Crystal & Space group & Theory & VRH shear modulus G [GPa] & Polycrystalline Young's modulus (Hill) [GPa] & ν$_{VRH}$ & Longitudinal sound speed in the polycrystalline material [km s⁻¹] & Speed of sound (shear waves, polycrystal) [km s⁻¹] & Debye temperature derived from elastic moduli [K] \\
\hline
BaMgAsO$_4$F & C2/c & SevenNet-0 (machine-learned potential) & 27.54 & 73.58 & 0.336 & 4.982 & 2.478 & 337.3 \\